First-principles data

Compound & Symmetry & Method & Result \\
\hline
orthorhombic PdZr$_{6}$C$_{4}$ & Cmcm, #63 & DFT-r2SCAN & NN Zr–C separation 2.26 Å; NN Zr–Pd separation 2.64 Å \\
Cs2HgCl & Cmcm & DFT-HSE06 & theoretical band-gap energy 0.0 eV \\
cubic Sn$_{2}$Y$_{6}$ON & Fm-3m, #225 & DFT-r2SCAN & C$_{11}$ 157 GPa; C$_{12}$ 60.1 GPa; C$_{44}$ 49.0 GPa \\
orthorhombic In$_{4}$PdY & Cmcm, #63 & DFT-r2SCAN & E$_{form}$ -0.5 eV per atom \\
tetragonal IrNi$_{2}$Si & P4/mmm, #123 & DFT-r2SCAN & optical absorption per unit volume of a small spherical particle in water between 400 and 700 nm 12 μm²/μm³; optical absorption per unit volume of a small spherical particle in water between 700 and 1350 nm 3.0 μm²/μm³ \\
rhombohedral Ag$_{2}$CaSrBr$_{6}$ & R3, #146 & r2SCAN+rVV10 & absolute value of the nuclear quadrupole coupling constant of calcium 0.077 MHz; frequency of the uppermost Ca NQR line 0.016 MHz \\
monoclinic hexavanadium tridecaoxide & Cm, #8 & r2SCAN+U & logarithmic volume derivative of the magnetic moment -0.06; inverse volume compressibility 170 GPa \\
monoclinic Hg$_{4}$Ag$_{5}$P$_{8}$Cl$_{5}$ & C2/m, #12 & DFT-r2SCAN & theoretical minimum direct band gap 1.43 eV; theoretical E$_{g}$^SOC 1.37 eV \\
triclinic C$_{14}$H$_{32}$B$_{2}$MnO$_{18}$ & P-1, #2 & r2SCAN+rVV10 & separation of the two highest valence bands in the VBM spin channel 0.30 eV; energy offset to the valence-band maximum of the other spin channel 1.80 eV \\
hexagonal Zn$_{3}$PtIr$_{2}$Zr$_{3}$ & P-62m, #189 & DFT-r2SCAN & Re ε$_{r}$ at 633 nm wavelength 4.9; imaginary dielectric function ε$_{2}$(633 nm) 16 \\
triclinic C$_{16}$H$_{28}$N$_{10}$NiO$_{10}$ & P-1, #2 & r2SCAN+rVV10 & 3d orbital population per Ni atom (occupied states) 8.2; barycentre of the filled part of the Ni 3d band referenced to the valence band edge E$_{v}$ -1.09 eV; 2p orbital population per C atom (occupied states) 2.6; barycentre of the filled part of the C 2p band referenced to the valence band edge E$_{v}$ -5.82 eV; 2p orbital population per O atom (occupied states) 4.9; barycentre of the filled part of the O 2p band referenced to the valence band edge E$_{v}$ -4.31 eV \\
cubic cesium strontium chloride & - & r2SCAN+rVV10 & conduction-band effective mass 0.42 m_0 \\
trigonal GaVTiN & P-3m1, #164 & DFT-r2SCAN & 3d orbital population per Ti atom (occupied states) 2.7; centroid of the occupied Ti 3d PDOS (E$_{F}$ = 0) -2.71 eV; 3d orbital population per V atom (occupied states) 3.8; centroid of the occupied V 3d PDOS (E$_{F}$ = 0) -2.59 eV; 4s orbital population per Ga atom (occupied states) 1.2; centroid of the occupied Ga 4s PDOS (E$_{F}$ = 0) -6.63 eV \\
Ca2Ag2Au15 & R-3m & DFT-r2SCAN & 4d orbital population per Ag atom (occupied states) 9.9; centroid of the occupied Ag 4d PDOS (E$_{F}$ = 0) -4.51 eV; 5d orbital population per Au atom (occupied states) 9.8; centroid of the occupied Au 5d PDOS (E$_{F}$ = 0) -4.48 eV \\
CsNaCeCl6 & P-31c & DFT-HSE06 & theoretical minimum direct band gap 3.34 eV; theoretical E$_{g}$^SOC 3.25 eV \\
cubic Al$_{2}$Sc$_{6}$N & Fm-3m, #225 & DFT-r2SCAN & number of electrons outside the atoms per formula unit 0.73 \\